DFT results

According to r2SCAN, orthorhombic Ag2CuPt in No. 25 has a nearest neighbours (Pt–Cu) of 2.65 Å, a nearest neighbours (Pt–Ag) of 2.72 Å and a nearest neighbours (Cu–Ag) of 2.77 Å.
At the r2SCAN level, monoclinic Ag3Pd2Y2 in No. 12 shows a nearest neighbours (Pd–Pd) of 2.66 Å, a nearest neighbours (Pd–Ag) of 2.76 Å and a nearest neighbours (Y–Pd) of 2.81 Å.
According to r2SCAN+rVV10, hexagonal WTe2 (tungsten ditelluride) in No. 187 has a nearest neighbours (W–Te) of 2.72 Å.
At the r2SCAN level, monoclinic ZnTlCsF4 in No. 11 shows a nearest neighbours (Zn–F) of 1.89 Å, a nearest neighbours (Tl–F) of 2.61 Å and a nearest neighbours (Cs–F) of 3.01 Å.
At the r2SCAN level, monoclinic BaTeO3 (barium tellurite) in No. 4 shows a nearest neighbours (Te–O) of 1.86 Å and a nearest neighbours (Ba–O) of 2.57 Å.
At the r2SCAN+rVV10 level, monoclinic Be2RbBr5 in No. 5 shows a nearest neighbours (Be–Br) of 2.11 Å and a nearest neighbours (Rb–Br) of 3.57 Å.
At the r2SCAN level, Sr4Mg in I4/m shows a nearest neighbours (Sr–Mg) of 3.66 Å.
At the r2SCAN level, tetragonal Fe4CrTi5 in No. 123 shows a nearest neighbours (Ti–Fe) of 2.54 Å and a nearest neighbours (Ti–Cr) of 2.63 Å.
According to r2SCAN, orthorhombic ZnCa3O4 in No. 31 has a nearest neighbours (Zn–O) of 2.04 Å and a nearest neighbours (Ca–O) of 2.16 Å.
According to r2SCAN, LiCdInF6 in P42nm has a nearest neighbours (Li–F) of 2.07 Å, a nearest neighbours (In–F) of 2.08 Å and a nearest neighbours (Cd–F) of 2.19 Å.
At the r2SCAN level, trigonal KAsP2O8 in No. 147 shows a nearest neighbours (P–O) of 1.48 Å, a nearest neighbours (As–O) of 1.81 Å and a nearest neighbours (K–O) of 2.89 Å.
At the r2SCAN level, tetragonal AlTi2HfN in No. 123 shows a nearest neighbours (Ti–N) of 2.04 Å, a nearest neighbours (Hf–N) of 2.24 Å and a nearest neighbours (Hf–Al) of 2.89 Å.
At the r2SCAN level, tetragonal Mo2SrSi2C in No. 123 shows a nearest neighbours (Mo–C) of 2.11 Å, a nearest neighbours (Si–Si) of 2.53 Å and a nearest neighbours (Sr–C) of 2.80 Å.
According to r2SCAN, tetragonal Al6VHf in No. 123 has a nearest neighbours (Al–Al) of 2.71 Å, a nearest neighbours (Hf–Al) of 2.71 Å and a nearest neighbours (V–Al) of 2.71 Å.
According to r2SCAN+U+rVV10, trigonal MnAgNaBr6 in No. 149 has a nearest neighbours (Mn–Br) of 2.63 Å, a nearest neighbours (Ag–Br) of 2.67 Å and a nearest neighbours (Na–Br) of 2.95 Å.
At the r2SCAN level, hexagonal Sn3RuCo2Sc3 in No. 189 shows a nearest neighbours (Co–Sn) of 2.67 Å, a nearest neighbours (Ru–Sn) of 2.72 Å and a nearest neighbours (Sc–Co) of 2.86 Å.